Within r²SCAN with HSE06 band edges, Se_As in TaRuAs (space group F-43m, cubic) is found to have a transition level ε(1+/0) measured from the VBM of 1.32 eV and a transition level ε(1+/0) measured down from the CBM of 0.00 eV.